DFT results

crystal & symmetry & case & method & result \\
\hline
RbAcSe$_2$ & P6$_3$/mmc & - & SevenNet-0 (machine-learned potential) & lowest optical phonon at the zone centre (negative if imaginary) 21.52 cm⁻¹ \\
In$_3$Sn$_2$ & P$\bar{3}$m1 & - & DFT-LDA & volume 27.6 Å³/atom \\
GaBP2 & P-4m2 & +1.2% biaxial strain in the (110) plane & rSCAN & volume 15.8 Å³/atom \\
seleninyl fluoride & P2$_1$/m & pressurized to 2 GPa & PBEsol+D3 & lowest optical phonon at the zone centre (negative if imaginary) 88.72 cm⁻¹ \\